First-principles data

crystal; symmetry; theory; result
Li2PtP; R3m; r2SCAN; "Pt 5d electron count per atom (filled states) 9.1; mean energy of the filled platinum 5d states measured from the Fermi level -3.66 eV; P 3p electron count per atom (filled states) 4.1; mean energy of the filled phosphorus 3p states measured from the Fermi level -3.85 eV"
Ag5Pd6Sb; #71; r2SCAN; "Sb 5p electron count per atom (filled states) 3.2; mean energy of the filled antimony 5p states measured from the Fermi level -4.78 eV"
ordered Hg0.25Cd0.75Te; #115; r²SCAN+rVV10; "Te 5p electron count per atom (filled states) 5.0; centre of gravity of the occupied Te 5p states with respect to the top of the valence band -2.11 eV"
ScCo4Si2; P42/mnm; r2SCAN; "Sc 3d electron count per atom (filled states) 2.0; mean energy of the filled scandium 3d states measured from the Fermi level -2.33 eV; Co 3d electron count per atom (filled states) 7.8; mean energy of the filled cobalt 3d states measured from the Fermi level -2.59 eV; Si 3p electron count per atom (filled states) 3.2; mean energy of the filled silicon 3p states measured from the Fermi level -3.96 eV"